DFT results

With TASK, we obtain for orthorhombic CaTiO3 (Pnma) a computed excess of the least direct gap over the band gap in TASK of 0.00 eV.
With TASK, we obtain for BeGeAs2 (I-42d) a computed excess of the least direct gap over the band gap in TASK of 0.51 eV.
Calculations on TiSnS3 (Pnma) with TASK yield a computed excess of the least direct gap over the band gap in TASK of 0.04 eV.
With TASK, we obtain for Li5GeP3 (Imm2) a computed excess of the least direct gap over the band gap in TASK of 0.03 eV.
With TASK, we obtain for brownmillerite Sr2In2O5 a computed excess of the least direct gap over the band gap in TASK of 0.00 eV.
With TASK, we obtain for ZnBeSe2 (P-4m2) a computed excess of the least direct gap over the band gap in TASK of 0.05 eV.
With TASK, we obtain for TiSnO3 (R3m) a computed excess of the least direct gap over the band gap in TASK of 0.19 eV.
Calculations on AgCuZnSiTe4 (Pc) with TASK yield a computed excess of the least direct gap over the band gap in TASK of 0.04 eV.